Simulation summary

At the PBEsol level, SnHgAg2TeSe3 [Cm] shows a ΔHf of -0.17 eV atom⁻¹.
According to r2SCAN+SOC, AlWTi [I4mm] has a mean atomic volume of 15.8 Å^3/atom.
According to mBEEF, CaAl2C2 [P-3m1] (-3.6% biaxial strain in the (0001) plane, other dimensions held) has a computed minimum direct band gap of 2.345 eV.
According to HSE06, WGe5C6 [C222] (at 6 GPa) has an average DOS within approximately ±0.4 eV of the Fermi level of 0.261 states/eV per atom.
According to BEEF-vdW, HfZrCu [P4/mmm] has a ΔHf of -0.15 eV atom⁻¹.
At the r2SCAN+SOC level, TlRu2Sc3 [P4/mmm] shows an average DOS within approximately ±0.4 eV of the Fermi level of 0.425 states/eV per atom.
According to PET-OMat-S (machine-learned potential), TlCr2 [I4/mmm] (remark: without LO-TO splitting) has a highest phonon wavenumber at q = 0 (without LO–TO splitting) of 234 cm-1.
According to PBEsol, ThOsH6 [R-3m] (+3% biaxial strain in the (10-10) plane, other dimensions held) has a lowest zone-center optical phonon frequency (negative if imaginary) of 50.90 cm-1, a one-third of the trace of the high-frequency dielectric tensor of 9.455 and a static refractive index n(0) averaged over directions of 3.075.